{"formula": "PF2* → PF* + F* on Ni/Si-terminated NiSi(111)", "xc": "rev-vdW-DF2", "remark": "this method missed its lab check; the surface itself rearranges", "forward barrier Ea,fwd, referenced to the adsorbed reactant [eV]": 0.41}